Calculated properties

According to r²SCAN, an In atom (bonded to 6 O; 3.90 Å from the defect) (the lower in shift of 2 such) at an O vacancy holding one H (charge -1; as H on metal; the missing O was bonded to 1 In, 1 Ga and 1 Zn; nearest metals In at 1.7 Å, Ga at 1.8 Å, Zn at 2.1 Å, Zn at 2.8 Å and Ga at 3.1 Å) in amorphous InGaZnO4 (cooled at 3 K/ps) (remark: not checked against measurements; a learned potential made the glass; metals trap two of the electrons, and in HSE06 such forms are almost never as stable as charge +1; without the cell's charged background, about 0.2 eV higher per unit of positive charge; with the core hole its sign may differ) has an initial-state In 1s binding-energy shift (relative to its element's mean in the defect-free film) of -0.48 eV and an initial-state In 1s binding-energy shift (relative to the same atom without the defect) of -0.02 eV.

According to r²SCAN, an In atom (bonded to 5 O; 3.95 Å from the defect) at an O vacancy holding one H (charge +1; as H on metal; the missing O was bonded to 4 In; nearest metals In at 2.0 Å, In at 2.5 Å, In at 2.6 Å, In at 3.0 Å and In at 3.7 Å) in non-crystalline In₂O₃ (remark: not checked against measurements; a learned potential made the glass; without the cell's charged background, about 0.2 eV higher per unit of positive charge; with the core hole its sign may differ) has an initial-state In 1s binding-energy shift (relative to its element's mean in the defect-free film) of 0.13 eV and an initial-state In 1s binding-energy shift (relative to the same atom without the defect) of 0.12 eV.

According to r²SCAN, an In atom (bonded to 5 O; 3.30 Å from the defect) at interstitial H (charge -1; as a hydroxyl; nearest metals Zn at 2.6 Å, Ga at 2.6 Å, Ga at 2.7 Å, In at 3.3 Å and In at 3.3 Å) in non-crystalline In–Ga–Zn oxide with [In]:[Ga]:[Zn] = 1:3:2 (remark: not checked against measurements; a learned potential made the glass; metals trap two of the electrons, and in HSE06 such forms are almost never as stable as charge +1; without the cell's charged background, about 0.2 eV higher per unit of positive charge; with the core hole its sign may differ) has an initial-state In 1s binding-energy shift (relative to its element's mean in the defect-free film) of 0.35 eV and an initial-state In 1s binding-energy shift (relative to the same atom without the defect) of 0.16 eV.

At the r²SCAN level, an In atom (bonded to 6 O; 3.92 Å from the defect) at an O vacancy holding one H (charge +1; as H on metal; the missing O was bonded to 2 In and 2 Zn; nearest metals Zn at 2.0 Å, In at 2.2 Å, In at 2.2 Å, Zn at 2.5 Å and Zn at 3.5 Å) in non-crystalline In–Ga–Zn oxide with [In]:[Ga]:[Zn] = 2:1:1 (remark: not checked against measurements; a learned potential made the glass; without the cell's charged background, about 0.2 eV higher per unit of positive charge; with the core hole its sign may differ) shows an initial-state In 1s binding-energy shift (relative to its element's mean in the defect-free film) of 0.20 eV and an initial-state In 1s binding-energy shift (relative to the same atom without the defect) of 0.07 eV.

According to r²SCAN, an In atom (bonded to 6 O; 2.62 Å from the defect) at interstitial H (charge +1; as a hydroxyl; nearest metals In at 2.6 Å, In at 2.6 Å, In at 2.9 Å, In at 3.2 Å and Ga at 3.4 Å) in amorphous In-Ga mixed oxide with a molar In-to-Ga ratio of 2:1 (remark: not checked against measurements; a learned potential made the glass; without the cell's charged background, about 0.2 eV higher per unit of positive charge; with the core hole its sign may differ) has an initial-state In 1s binding-energy shift (relative to its element's mean in the defect-free film) of -0.06 eV and an initial-state In 1s binding-energy shift (relative to the same atom without the defect) of 0.17 eV.

At the r²SCAN level, an In atom (bonded to 6 O; 2.60 Å from the defect) at an O vacancy holding one H (charge +1; as H on metal; the missing O was bonded to 4 In; nearest metals In at 2.0 Å, In at 2.3 Å, In at 2.6 Å, In at 2.6 Å and In at 3.5 Å) in non-crystalline In–Ga–Zn oxide with [In]:[Ga]:[Zn] = 4:1:1 (remark: not checked against measurements; a learned potential made the glass; without the cell's charged background, about 0.2 eV higher per unit of positive charge; with the core hole its sign may differ) shows an initial-state In 1s binding-energy shift (relative to its element's mean in the defect-free film) of 0.57 eV and an initial-state In 1s binding-energy shift (relative to the same atom without the defect) of 0.43 eV.

At the r²SCAN level, an In atom (bonded to 5 O; 2.07 Å from the defect) at an O vacancy (charge +2; the missing O was bonded to 2 In and 1 Ga; nearest metals In at 2.1 Å, In at 2.4 Å, Ga at 2.6 Å, Ga at 3.6 Å and In at 3.7 Å) in amorphous In-Ga oxide (In:Ga = 1:1) (remark: not checked against measurements; a learned potential made the glass; includes a lasting rearrangement of the glass; without the cell's charged background, about 0.2 eV higher per unit of positive charge; with the core hole its sign may differ) shows an initial-state In 1s binding-energy shift (relative to its element's mean in the defect-free film) of 0.30 eV and an initial-state In 1s binding-energy shift (relative to the same atom without the defect) of 0.30 eV.

According to r²SCAN, an In atom (bonded to 5 O; 3.02 Å from the defect) at an O vacancy holding two H (charge 0; as two H on metals; the missing O was bonded to 1 In and 2 Ga; nearest metals Ga at 1.9 Å, Ga at 2.0 Å, In at 2.3 Å, In at 3.2 Å and Ga at 3.2 Å) in amorphous In-Ga oxide (In:Ga = 3:1) (remark: not checked against measurements; a learned potential made the glass; with the core hole its sign may differ) has an initial-state In 1s binding-energy shift (relative to its element's mean in the defect-free film) of -0.47 eV and an initial-state In 1s binding-energy shift (relative to the same atom without the defect) of -0.11 eV.

At the r²SCAN level, an In atom (bonded to 6 O; 3.93 Å from the defect) at an O vacancy holding one H (charge +1; as H on metal; the missing O was bonded to 3 In and 1 Zn; nearest metals In at 2.1 Å, In at 2.2 Å, Zn at 2.4 Å, In at 2.8 Å and In at 3.4 Å) in non-crystalline In–Ga–Zn oxide with [In]:[Ga]:[Zn] = 10:1:1 (remark: not checked against measurements; a learned potential made the glass; without the cell's charged background, about 0.2 eV higher per unit of positive charge; with the core hole its sign may differ) shows an initial-state In 1s binding-energy shift (relative to its element's mean in the defect-free film) of 0.21 eV and an initial-state In 1s binding-energy shift (relative to the same atom without the defect) of 0.12 eV.

According to r²SCAN, an In atom (neighbours O at 2.19, 2.21, 2.23, 2.28 and 2.30 Å; H at 1.87 Å; nearest metal Ga at 3.14 Å; 1.87 Å from the defect) at interstitial H (charge -1; as H on metal; nearest metals In at 1.9 Å, In at 1.9 Å, Ga at 2.7 Å, Ga at 2.8 Å and Ga at 3.3 Å) in amorphous In-Ga oxide (In:Ga = 1:2) (remark: not checked against measurements; a learned potential made the glass; usually not the lowest form at this charge; without the cell's charged background, about 0.2 eV higher per unit of positive charge; with the core hole its sign may differ) has an initial-state In 1s binding-energy shift (relative to its element's mean in the defect-free film) of 0.47 eV and an initial-state In 1s binding-energy shift (relative to the same atom without the defect) of 0.21 eV.

At the r²SCAN level, an In atom (bonded to 5 O; to 6 O without the defect; 3.60 Å from the defect) at an O vacancy holding one H (charge -1; as H on metal; the missing O was bonded to 1 In, 1 Ga and 2 Zn; nearest metals Zn at 1.9 Å, Ga at 1.9 Å, Zn at 2.4 Å, In at 3.2 Å and Ga at 3.4 Å) in non-crystalline In–Ga–Zn oxide with [In]:[Ga]:[Zn] = 3:1:2 (remark: not checked against measurements; a learned potential made the glass; it may ionize in a larger cell; metals trap two of the electrons, and in HSE06 such forms are almost never as stable as charge +1; without the cell's charged background, about 0.2 eV higher per unit of positive charge; with the core hole its sign may differ) shows an initial-state In 1s binding-energy shift (relative to its element's mean in the defect-free film) of -0.19 eV and an initial-state In 1s binding-energy shift (relative to the same atom without the defect) of -0.19 eV.

At the r²SCAN level, an In atom (bonded to 5 O; 3.75 Å from the defect) at an O vacancy holding one H (charge +1; as H on metal; the missing O was bonded to 4 Zn; nearest metals Zn at 2.1 Å, Zn at 2.3 Å, Zn at 2.4 Å, Zn at 2.6 Å and Zn at 3.3 Å) in amorphous In-Ga-Zn oxide (In:Ga:Zn = 1:1:4) (remark: not checked against measurements; a learned potential made the glass; includes a lasting rearrangement of the glass; without the cell's charged background, about 0.2 eV higher per unit of positive charge; with the core hole its sign may differ) shows an initial-state In 1s binding-energy shift (relative to its element's mean in the defect-free film) of 0.19 eV and an initial-state In 1s binding-energy shift (relative to the same atom without the defect) of 0.11 eV.

According to r²SCAN, an In atom (neighbours O at 2.07, 2.08, 2.28 and 2.40 Å; H at 1.81 Å; nearest metal Ga at 3.05 Å; 1.81 Å from the defect) at an O vacancy holding one H (charge +1; as H on metal; the missing O was bonded to 3 In and 1 Ga; nearest metals In at 1.9 Å, In at 2.5 Å, In at 2.6 Å, Ga at 2.7 Å and Zn at 3.0 Å) in non-crystalline In–Ga–Zn oxide with [In]:[Ga]:[Zn] = 1:2:1 (remark: not checked against measurements; a learned potential made the glass; includes a lasting rearrangement of the glass; without the cell's charged background, about 0.2 eV higher per unit of positive charge; with the core hole its sign may differ) has an initial-state In 1s binding-energy shift (relative to its element's mean in the defect-free film) of 0.41 eV and an initial-state In 1s binding-energy shift (relative to the same atom without the defect) of 0.17 eV.

According to r²SCAN, an In atom (bonded to 5 O; to 6 O without the defect; 3.91 Å from the defect) at an O vacancy (charge 0; the missing O was bonded to 1 In, 1 Ga and 1 Zn; nearest metals In at 1.4 Å, Zn at 1.9 Å, Zn at 2.7 Å, Ga at 3.1 Å and In at 3.4 Å) in amorphous In-Ga-Zn oxide (In:Ga:Zn = 4:2:3) (remark: not checked against measurements; a learned potential made the glass; with the core hole its sign may differ) has an initial-state In 1s binding-energy shift (relative to its element's mean in the defect-free film) of -0.13 eV and an initial-state In 1s binding-energy shift (relative to the same atom without the defect) of -0.13 eV.

According to r²SCAN, an In atom (bonded to 5 O; to 6 O without the defect; 2.92 Å from the defect) at interstitial H (charge -1; as a hydroxyl; nearest metals Ga at 2.4 Å, In at 2.4 Å, In at 2.7 Å, Ga at 2.9 Å and In at 2.9 Å) in non-crystalline In–Ga–Zn oxide with [In]:[Ga]:[Zn] = 5:1:3 (remark: not checked against measurements; a learned potential made the glass; the structure isn't a minimum in HSE06; metals trap two of the electrons, and in HSE06 such forms are almost never as stable as charge +1; includes a lasting rearrangement of the glass; without the cell's charged background, about 0.2 eV higher per unit of positive charge; with the core hole its sign may differ) has an initial-state In 1s binding-energy shift (relative to its element's mean in the defect-free film) of 0.17 eV and an initial-state In 1s binding-energy shift (relative to the same atom without the defect) of 0.63 eV.

At the r²SCAN level, an In atom (bonded to 6 O; 3.28 Å from the defect) at interstitial H (charge -1; as H on metal; nearest metals Zn at 1.7 Å, In at 1.9 Å, Zn at 2.5 Å, Zn at 3.2 Å and In at 3.3 Å) in amorphous In-Zn mixed oxide with a molar In-to-Zn ratio of 1:1 (remark: not checked against measurements; a learned potential made the glass; usually not the lowest form at this charge; without the cell's charged background, about 0.2 eV higher per unit of positive charge; with the core hole its sign may differ) shows an initial-state In 1s binding-energy shift (relative to its element's mean in the defect-free film) of -0.20 eV and an initial-state In 1s binding-energy shift (relative to the same atom without the defect) of -0.10 eV.

At the r²SCAN level, an In atom (bonded to 5 O; to 6 O without the defect; 3.69 Å from the defect) at interstitial H (charge -1; as a hydroxyl; nearest metals Zn at 2.5 Å, Zn at 2.6 Å, Ga at 2.9 Å, In at 3.4 Å and Ga at 3.5 Å) in non-crystalline In–Ga–Zn oxide with [In]:[Ga]:[Zn] = 1:1:2 (remark: not checked against measurements; a learned potential made the glass; metals trap two of the electrons, and in HSE06 such forms are almost never as stable as charge +1; without the cell's charged background, about 0.2 eV higher per unit of positive charge; with the core hole its sign may differ) shows an initial-state In 1s binding-energy shift (relative to its element's mean in the defect-free film) of -0.03 eV and an initial-state In 1s binding-energy shift (relative to the same atom without the defect) of -0.15 eV.